{"compound": "anhydrous calcium sulfate", "space_group": "F-43m, No. 216", "method": "PBEsol", "calculated smallest direct gap [eV]": 5.476}
{"compound": "diantimony trisulfide", "space_group": "R-3m, No. 166", "system": "atomically thin sheet, 2-layer", "observed": "bulk Sb2S3 (Pnma): smallest direct gap 1.72 eV (single crystal, optical absorption)", "method": "HSE06", "calculated smallest direct gap [eV]": 0.864}